Calculated properties

formula; symmetry; case; theory; remark; result
ordered Hf0.5Zr0.5O2; Pc; Mg_{Hf}–Ti_{Hf} complex, polar orthorhombic phase, Hf and Zr in alternate (001) planes, charge -1, spin 1/2, about C1 symmetry, nucleus: O with 2 Zr at 2.04 to 2.15 Å and 1 Hf at 2.15 Å, 2.81 Å from the atom with the most spin; DD-PBE0 on HSE06 geometries; this charge is never the stable one; "isotropic part of the ¹⁷O hyperfine tensor -4.82 MHz; ¹⁷O dipolar hyperfine coupling T (A∥ = a_iso + 2T) -4.35 MHz; electric quadrupole interaction constant eQV_zz/h of O-17 2.14 MHz; spin density integrated over the atom's Voronoi cell 0.023 electrons"
amorphous In-Zn oxide (In:Zn = 1:2); -; O atom (neighbours Zn at 1.94 Å (which has 4 O), Zn at 1.98 Å (4 O), Zn at 2.00 Å (4 O), In at 2.16 Å (6 O)), defect-free, quenched sample 3; DFT-r2SCAN; "not checked against measurements; a learned potential made the glass"; initial-state O 1s core-level shift (CLS) from the mean O binding energy in the defect-free film 0.40 eV
amorphous In-Zn oxide (In:Zn = 1:5); -; "In atom (bonded to 5 O; 2.49 Å from the defect) at an O vacancy holding one H (charge -1; as H on metal; the missing O was bonded to 2 In and 2 Zn; nearest metals Zn at 1.8 Å, Zn at 2.0 Å, In at 2.3 Å, In at 2.7 Å and Zn at 3.4 Å)"; HSE06 on r2SCAN geometries; "such values missed their lab check, which had only other elements; a learned potential made the glass; it may ionize in a larger cell; metals trap two of the electrons, and in HSE06 such forms are almost never as stable as charge +1"; ¹¹⁵In quadrupole coupling C_Q (eQV_zz/h) 304 MHz
wurtzite GaN; P63mc; P on N's site next to S on N's site, charge +1, C1 symmetry, local vibrational mode: the highest of 3, in a phonon gap; HSE06 at r2SCAN's lattice; its lab check passed, but had no case like this; harmonic wavenumber 498 cm^-1
ferroelectric orthorhombic HfO2; -; Zr_{Hf}–H_{i} complex, charge +1, C1 symmetry, atom: the defect's H, with 1 O, 1 Zr and 1 Hf as neighbours; DFT-r2SCAN; -; "H···O distance to the nearest acceptor that the O–H bond points toward 1.98 Å; D···A distance (O–H···O, nearest acceptor faced by the bond) 2.71 Å; O-H···O angle to the nearest acceptor that the O-H bond points toward 130 °"
gas-phase ion-pair formation e⁻ + MnCp(CO)(PH3) → MnCp(PH3)⁻ (as loosely held pieces) + CO⁺ + e⁻; -; -; ωB97M-V//ωB97X-D3(BJ); "not checked against measurements; a ground state's spin is unsure"; thermodynamic threshold (T = 0 K) 14.51 eV
Ru(0001) covered by a quarter monolayer of hcp-hollow O in a (2×2) structure; -; band of the antisymmetric Ru-O stretch of O bonded to Hf and three Ru (2 modes per cell) at the reacting site after the step Hf(NMe2)4 → Hf(NMe2)3* + NMe2*, in-plane cell area of 1.0 nm²; r2SCAN+rVV10; "such values missed their lab check in r2SCAN+rVV10; the product may have lower forms"; "mean harmonic wavenumber weighted by IR intensity 362 cm^-1; harmonic wavenumber after deuteration (H → D) 348 cm^-1"
C; Fd-3m; Ni_{C} defect, q = +2, no scattering by free electrons or holes; HSE06 (partly with r2SCAN force constants) + T-matrix and Boltzmann transport; "the same calculation in r2SCAN missed its lab check on dopants that give free carriers; from a small supercell, whose images affect the defect strongly"; "lattice thermal conductivity (LTC) with 1 × 10^17 defects/cm^3 at T = 300 K 2590 W m-1 K-1; phonon heat conductivity for 1 × 10¹⁸ defects per cubic centimetre at 300 K 2440 W m-1 K-1; lattice thermal conductivity κl (300 K, 1e19 defects/cm³) 1750 W m-1 K-1; lattice thermal conductivity at 300 K for a defect concentration of 1 × 10²⁰ cm⁻³ 661 W m-1 K-1"
amorphous Ta2O5 surface with OH at an areal density of 4.7 nm⁻²; -; "surface O atom (bonded to 2 H and Ta; donating an H bond to O; 2.3 Å below the adsorbate-free surface's top heavy atom) beside the adsorbed product of the step O-H* + O-TaCl4* → (O)2TaCl3* + HCl (earlier: TaCl5 binds at O-H and loses Cl as HCl), adsorbed at an areal density of 0.79/nm²"; r2SCAN+rVV10; "one small patch, and a learned potential made the glass; the surface is metastable, as it has a lower form; the product may have lower forms"; "O-H bond length (min) 0.97 Å; maximum O–H bond length 0.98 Å; O–Ta bond length 2.32 Å; H···O distance of the donated hydrogen bond 2.15 Å"
the reaction SiHCl3* → SiCl3* + H* on Si-terminated Mo3Si(110) precovered with 8.9 C per nm²; -; 1.35 nm² cell; RPBE//rev-vdW-DF2; "the surface itself rearranges; may include a further rebuilding of the surface; the reactant is unbound in this method, so this means little"; activation barrier relative to the adsorbed reactant 0.67 eV
2H-MoTe2 (P63/mmc) with Re on 2% of the Mo sites (2.6×10²⁰ cm⁻³); -; bulk layered crystal, periodic array of neutral dopants, at the undoped r2SCAN+rVV10 lattice, site symmetry mm2, no spin-orbit coupling; LAK on r2SCAN+rVV10 geometries; "not checked against measurements; another form is close in energy, and other methods may prefer it"; "doped-to-undoped conduction band velocity ratio at the filling level for one electron per dopant, corrected for supercell band folding 0.98; Bloch spectral weight of the unfolded CB where EF would lie if each dopant donated one electron 96 %; fraction of conduction-band weight on rhenium at the level one electron per dopant would fill to 1.7 %; percentage contribution of the replaced atom to the undoped conduction band, at the level it would fill to if each dopant gave one electron 1.5 %"
wurtzite BeO; P6_3mc; Ag_{i} defect; DFT-HSE06; "a lower state may be missing; the guest may have taken a host atom's site; the carriers may be the host's own; less sure for a partly filled d or f shell; the host's gap may be too narrow; this method missed its lab check"; "transition level ε(0/+) measured from the VBM 6.50 eV; transition level ε(0/+) measured down from the CBM 3.06 eV; transition level ε(-/0) measured from the VBM 7.06 eV; transition level ε(-/0) measured down from the CBM 2.50 eV"
amorphous Ga-Zn oxide (Ga:Zn = 1:1); -; "O atom (neighbours Ga at 1.82 Å (which has 4 O), Ga at 1.90 Å (3 O), Zn at 1.96 Å (4 O); 3.5 Å from the defect) at an O vacancy (charge 0; the missing O was bonded to 3 Ga; nearest metals Ga at 1.5 Å, Ga at 1.9 Å, Ga at 2.1 Å, Zn at 3.2 Å and Zn at 3.6 Å)"; DFT-r2SCAN; "such values missed their lab check; a learned potential made the glass; includes a lasting rearrangement of the glass"; "nuclear quadrupole coupling constant C_Q of ¹⁷O 4.95 MHz; quadrupolar asymmetry parameter ηQ 0.63"
bare Mo(110); -; "band of the rock of CH3 bonded to In and Mo (mixed with the Mo-C stretch of CH3 bonded to In and Mo; the lower in wavenumber of 2 such; one mode per cell) at the reacting site after the step InMe3 → InMe2* + Me*, 1.1 nm² cell"; DFT-PBEsol; "such values missed their lab check in r2SCAN+rVV10; the product may have lower forms"; harmonic wavenumber 621 cm^-1
AlN(0001), with three F for every four top Al atoms; -; "surface Al atom (bonded to 3 N, and to Cl of the adsorbate; 1.7 Å below the adsorbate-free surface's top heavy atom; one of 2 alike) beside intact adsorbed TiCl4, coverage 1.00 per nm²"; r2SCAN ΔSCF on r2SCAN+rVV10 geometries; "its lab check passed, but had no case like this; the slab has an unscreened polarization field; a bond of the surface opens"; final-state (screening) contribution to the Al 2p3/2 binding energy shift from the substrate line 0.05 eV
adsorbed Ru monomer on a pseudomorphic Rh double layer on Cu(111); -; -; transition-state theory on RPBE; "not checked against measurements; the adatom is metastable, as it's lower once it enters or rearranges the surface; the adatom is partly embedded, or the surface buckles under it; probably depends on the cell's size; functionals disagree on its spin; the added element's arrangement is assumed; the prefactor is assumed, and may be tenfold off; only a scale, as the barrier is under 3 kT"; "single-path hopping rate in the most favorable direction at 250 °C 9.1e+11 s⁻¹; single-path hopping rate in the most favorable direction at 400 °C 2e+12 s⁻¹"